First-principles data

We ran DFT (r2SCAN) on TlBa$_{2}$RuO$_{6}$ [Fm-3m] and found that its atomic volume is 14.5 Å³ per atom.
When Pb7SeBr12 [R-3] is calculated with r2SCAN+rVV10, the atomic volume is 36.6 Å³ per atom.
When Mg$_{2}$CdSe$_{3}$ [Cmc2$_{1}$] is calculated with DFT (r2SCAN), the atomic volume is 27.0 Å³ per atom.
We ran DFT (r2SCAN) on Tm3Sc2Al3O12 [Ia-3d] and found that its atomic volume is 11.4 Å³ per atom.
We ran r2SCAN+rVV10 on AgCdAlTe$_{3}$ [I-42d] and found that its atomic volume is 31.7 Å³ per atom.
We ran r2SCANh on ScB3O6 [C2] and found that its atomic volume is 11.4 Å³ per atom.
When LaRh$_{2}$GeP [P4/nmm] is calculated with DFT (r2SCAN), the atomic volume is 17.6 Å³ per atom.
We ran DFT (r2SCAN) on Mg$_{4}$HgS$_{5}$ [R3m] and found that its atomic volume is 23.3 Å³ per atom.